{"formula": "wurtzite GaN with substitutional Ca on 18.8% of cations, charge-compensated by N vacancies on 6.25% of the N sublattice", "case": "cell and ions relaxed to zero stress, one Ga39Ca9N45 SQS cell, single ferroelectric domain", "xc": "DFT-r2SCAN", "remark": "the same calculation in r2SCAN+rVV10 missed its lab check", "piezoelectric charge constant d33 [pm/V]": 6.4, "piezoelectric charge constant d31 [pm/V]": -2.9, "piezoelectric charge constant d15 [pm/V]": -5.0, "d33,f piezo coefficient of a clamped thin film (c-axis direction) [pm/V]": 4.45}